| compound | symmetry | case | functional | largest long-lived d-shell local moment in the paramagnetic state [Bohr magnetons] | maximum instantaneous local moment of a d shell [Bohr magnetons] |
|---|---|---|---|---|---|
| Mn2IrCo2CuAl2 | P-4m2 | - | PBEsol+DMFT | 3.486 | 3.655 |
| HgCr$_{2}$Se$_{4}$ | #227 | neutral antisite Se on the Hg sublattice, simulation box of 28 atoms | PBEsol+DMFT | 3.285 | 3.497 |
| MnAgAl2 | P4/mmm | - | PBEsol+DMFT | 2.480 | 2.908 |
| Cr$_{3}$As | #223 | - | PBEsol+DMFT | 0.209 | 1.963 |